DFT (PBEsol) gives YNaO2 (P63/mmc) a density of 3.568 g/cc, an average nearest-neighbor distance of 2.164 Å, a unit cell dimension a of 3.465 Å, a lattice parameter c of 12.88 Å and a ⟨d⟩ from the Na site to its 2 NNs of 2.125 Å.